crystal & case & functional & remark & jump barrier into an adjacent tungsten vacancy [eV] \\
\hline
substitutional hafnium on an tungsten site in a-WSi$_{2}$ & mean over sites & RPBE on r²SCAN geometries & not checked against measurements; a learned potential made the glass; other atoms move most in some hops; sites were chosen for an easy hop of the host's atom & 0.74 \\